DFT results

GGA-PBEsol gives a neutral Ru-site vacancy (site 3 of 3) in tetragonal Ru3CuAl4 [P4/mmm] (32-site supercell, all Δμ = 0 relative to the elemental phases) a formation energy of 1.39 eV.